DFT results

Task: estimate the LDA result for ThCr2Si2-type GdIr<sub>2</sub>Si<sub>2</sub> (+2% biaxial strain parallel to (001)).
Answer: average DOS within approximately ±0.4 eV of the Fermi level 0.336 states/eV per atom and highest spin moment of any atom 7.141 μB

Task: estimate the HSE result for GdLaON (P2/m).
Answer: average DOS within approximately ±0.4 eV of the Fermi level 0.219 states/eV per atom, near-E<sub>F</sub> spin polarization 1.03 % and highest spin moment of any atom 6.986 μB

Task: estimate the rSCAN result for In<sub>7</sub>N<sub>3</sub>Sb<sub>4</sub> (No. 146) (under an applied pressure of 4 GPa).
Answer: average DOS within approximately ±0.4 eV of the Fermi level 0.191 states/eV per atom

Q: What does LDA give for YNi<sub>3</sub>Al<sub>4</sub> (No. 229)?
A: The average DOS within approximately ±0.4 eV of the Fermi level is 0.940 states/eV per atom and the largest normal-mode wavenumber at the simulation cell's Brillouin-zone center is 444.3 cm^-1.